According to PBEsol, ZnCdSn3O8 (Cm) (remark: doubtful) has a hole mass (harmonic mean over directions) of 2.153 m_e. According to r²SCAN+rVV10, YPb2NbO6 (C2/m) has a hole mass (harmonic mean over directions) of 0.779 m_e. According to PBEsol, ordered LiMgSb₀.₅As₀.₅ (P4mm) has a hole mass (harmonic mean over directions) of 0.372 m_e. At the r²SCAN+D3(BJ) level, HfSn₂S₃Se₃ (R3) (remark: doubtful: two programs disagree under rVV10) shows a hole mass (harmonic mean over directions) of 0.467 m_e. At the SG4 level, AcLuO₂Se (C2/m) shows a hole mass (harmonic mean over directions) of 1.104 m_e. According to r2SCAN, ordered In₀.₅Ga₀.₅BN₂ (Amm2) has a hole mass (harmonic mean over directions) of 0.515 m_e. According to TASK, MgInAlO4 (R3m) has a hole mass (harmonic mean over directions) of 2.653 m_e. According to TASK, LaGeNO₂ (Imma) (remark: doubtful) has a hole mass (harmonic mean over directions) of 0.910 m_e. According to PBEsol, ordered YAl₀.₅Ga₀.₅O₂S (I4mm) has a hole mass (harmonic mean over directions) of 0.753 m_e, a shear modulus (Hill average) of 61.79 GPa, a Young's modulus (Hill average) of 158.2 GPa, a highest zone-centre vibration of the computed cell of 671.9 cm⁻¹, an energy of mixing from YAlO2S and YGaO2S in the P4mm structure of 2.128 meV/atom and a Poisson's ratio (Hill average) of 0.280. At the PBEsol+D3(BJ) level, SrSnHgO2Br2 (Cm) shows a hole mass (harmonic mean over directions) of 1.402 m_e. At the r2SCAN level, SrLa₂ZrO₆ (R3) shows a hole mass (harmonic mean over directions) of 2.116 m_e, a shear modulus (Hill average) of 48.30 GPa, a Young's modulus (Hill average) of 126.4 GPa, an elastic constant C11 of 223.3 GPa and an elastic constant C12 of 119.5 GPa. At the r2SCAN level, ordered Rb₀.₅K₀.₅HCl₂ (I422) (remark: doubtful) shows a hole mass (harmonic mean over directions) of 1.507 m_e. According to optB86b-vdW, InGaI6 (C2) has a hole mass (harmonic mean over directions) of 1.081 m_e. At the rVV10 level, Mo₃S₂SeTe₃ (Cm) shows a hole mass (harmonic mean over directions) of 1.168 m_e, a shear modulus (Hill average) of 21.14 GPa, a Young's modulus (Hill average) of 55.10 GPa and a Poisson's ratio (Hill average) of 0.303. According to r2SCAN, CsHgInCl₆ (P312) (remark: doubtful) has a hole mass (harmonic mean over directions) of 4.651 m_e. According to mBEEF, La₄S₂TeSeH₄ (C2/m) has a hole mass (harmonic mean over directions) of 0.783 m_e and an energy of mixing from La2SSeH2 and La2STeH2 in the P-3m1 structure of 10.15 meV/atom.